Simulation summary

Task: estimate the HSE result for RhPdBaGe₂ [I4̄m2] (remark: doubtful: it includes the strain energy of another functional's geometry).
Answer: formation energy -0.8 eV per atom

Task: estimate the PET-OMAD-S (machine-learned potential) result for CuRh3 [I4/mmm].
Answer: formation energy 0.0 eV per atom

Task: estimate the r²SCAN result for SnPbSi6 [P-42m].
Answer: formation energy 0.2 eV per atom

Q: What does r²SCAN give for AlIn₃P₂Sb₂ [P3m1]?
A: The formation energy is -0.3 eV per atom.

Task: estimate the PET-OMat-S (machine-learned potential) result for NiMoSi₂ [P4/nmm].
Answer: formation energy -0.5 eV per atom

Q: What does SCAN give for MnKSe₂ [I4̄m2] (remark: doubtful: it includes the strain energy of another functional's geometry)?
A: The formation energy is -0.9 eV per atom.

Task: estimate the DFT-LDA result for ZnHgMg₂Te₄ [R3m].
Answer: formation energy -0.5 eV per atom

Q: What does GGA-PBEsol give for Au₃Rh [Pm3̄m]?
A: The formation energy is 0.2 eV per atom.